Simulation summary

## GaTiV<sub>2</sub>O<sub>6</sub> (R3, No. 146)
r2SCAN+U results
cell volume per atom: 10 Å³ per atom